Compound	System	Method	Remark	Local s spin magnetization inside the PAW sphere [electrons]	Spin-up minus spin-down p occupancy of the atom's PAW sphere [electrons]	d-projected spin population within the atomic PAW sphere [electrons]
a-InGaZnO4 (low density, 5.53 g/cc)	Zn atom (neighbours O at 1.89, 1.99, 2.03 and 2.12 Å; nearest metal Ga at 2.61 Å; 2.71 Å from the defect) at interstitial H (charge 0; as H on metal; nearest metals Zn at 1.7 Å, In at 2.4 Å, Zn at 2.7 Å, Zn at 3.0 Å and Zn at 3.8 Å)	r²SCAN	a learned potential made the glass; the structure isn't a minimum in HSE06; this form is never the stable one in HSE06	-0.002	-0.003	0.003